DFT results

With r2SCAN, we obtain for MgRh2Ge (space group #225) a d_NN(Mg–Rh) of 2.62 Å and a d_NN(Rh–Ge) of 2.62 Å.
Calculations on BaSn2Te3 (space group P-3m1) with r2SCAN+rVV10 yield a d_NN(Sn–Te) of 3.21 Å and a d_NN(Ba–Te) of 3.45 Å.
Calculations on CaBi2NiO6 (space group #14) with r2SCAN+U yield a d_NN(Ni–O) of 1.88 Å, a d_NN(Bi–O) of 2.26 Å and a d_NN(Ca–O) of 2.31 Å.
With r2SCAN, we obtain for Y2Ga2GeSi (space group #38) a d_NN(Ga–Si) of 2.69 Å, a d_NN(Ga–Ge) of 2.76 Å, a d_NN(Y–Si) of 2.94 Å and a d_NN(Y–Ge) of 2.95 Å.
Calculations on MgCdS2 (space group #31) with r2SCAN yield a d_NN(Mg–S) of 2.44 Å and a d_NN(Cd–S) of 2.47 Å.
Calculations on CsInBr4 (space group #62) with r2SCAN+rVV10 yield a d_NN(In–Br) of 2.51 Å and a d_NN(Cs–Br) of 3.64 Å.
With r2SCAN, we obtain for Tl4Cu3F10 (space group #139) a d_NN(Cu–F) of 1.90 Å and a d_NN(Tl–F) of 2.83 Å.
Calculations on Ag2Sn3Se6 (space group #12) with r2SCAN yield a d_NN(Sn–Se) of 2.78 Å and a d_NN(Ag–Se) of 2.79 Å.
Calculations on ScIrCuSi2 (space group I-4m2) with r2SCAN yield a closest Si–Si contact distance of 2.29 Å, a d_NN(Cu–Si) of 2.37 Å, a d_NN(Ir–Si) of 2.37 Å and a d_NN(Sc–Si) of 2.98 Å.
With r2SCAN, we obtain for TiAg3Au6 (space group #11) a d_NN(Ti–Au) of 2.80 Å, a d_NN(Ag–Au) of 2.85 Å and a closest Au–Au contact distance of 2.85 Å.
With r2SCAN+rVV10, we obtain for La6Ir2AuTe3 (space group #12) a d_NN(La–Ir) of 2.91 Å, a d_NN(La–Au) of 3.09 Å and a d_NN(La–Te) of 3.22 Å.
With r2SCAN, we obtain for TlHgRu2O8 (space group C2/m) a d_NN(Ru–O) of 1.73 Å, a d_NN(Hg–O) of 2.33 Å and a d_NN(Tl–O) of 2.70 Å.
Calculations on La6IrSb2 (space group #189) with r2SCAN+rVV10 yield a d_NN(La–Ir) of 2.97 Å and a d_NN(La–Sb) of 3.39 Å.
Calculations on Co2FeS4 (space group P4122) with r2SCAN yield a d_NN(Co–S) of 2.21 Å and a d_NN(Fe–S) of 2.40 Å.
Calculations on K2TlUS4 (space group #10) with r2SCAN+rVV10 yield a d_NN(U–S) of 2.52 Å, a d_NN(K–S) of 3.06 Å and a d_NN(Tl–S) of 3.08 Å.
With r2SCAN, we obtain for Ti2VS4 (space group C2/m) a d_NN(Ti–S) of 2.41 Å and a d_NN(V–S) of 2.44 Å.
Calculations on Fe4Co8GaGe3 (space group #166) with r2SCAN yield a d_NN(Fe–Co) of 2.43 Å, a d_NN(Co–Ge) of 2.44 Å and a d_NN(Co–Ga) of 2.47 Å.
Calculations on FeNi3B2 (space group Fmm2) with r2SCAN yield a closest B–B contact distance of 2.08 Å, a d_NN(Ni–B) of 2.12 Å and a d_NN(Fe–B) of 2.17 Å.
With r2SCAN+rVV10, we obtain for BaAuI6 (space group P-1) a d_NN(Au–I) of 2.65 Å, a closest I–I contact distance of 3.24 Å and a d_NN(Ba–I) of 3.59 Å.
With r2SCAN+U, we obtain for CuFe2H2As2O10 (space group #2) a d_NN(H–O) of 0.99 Å, a d_NN(As–O) of 1.66 Å, a d_NN(Cu–O) of 1.89 Å and a d_NN(Fe–O) of 1.91 Å.
With r2SCAN, we obtain for Sr6N3ClF2 (space group P-3m1) a d_NN(Sr–N) of 2.58 Å, a d_NN(Sr–F) of 2.76 Å and a d_NN(Sr–Cl) of 3.11 Å.
With r2SCAN+rVV10, we obtain for Sr2Rh3PdBi4 (space group #115) a d_NN(Rh–Bi) of 2.65 Å, a d_NN(Pd–Bi) of 2.73 Å and a d_NN(Sr–Rh) of 3.51 Å.
With r2SCAN, we obtain for TaV2Mo3 (space group #123) a d_NN(V–Mo) of 2.66 Å and a d_NN(Ta–Mo) of 2.75 Å.
Calculations on arsenic monosulfide (space group #15) with r2SCAN+rVV10 yield a d_NN(As–S) of 2.23 Å.